{"formula": "AuBa2O2F", "sg": "R-3m", "xc": "DFT-PBEsol", "average electron effective mass [m0]": 0.73}
{"formula": "Al6Si5", "sg": "R-3c", "case": "+2% uniaxial strain along [0001]", "xc": "DFT-PBEsol", "average electron effective mass [m0]": 0.25}
{"formula": "AlIn2As3", "sg": "Cm", "xc": "DFT-PBEsol", "average electron effective mass [m0]": 0.03}
{"formula": "Mn2Cl2BrI", "sg": "R3m", "case": "-0.5% uniaxial strain along [0001]", "xc": "r²SCAN+rVV10", "average electron effective mass [m0]": 1.62}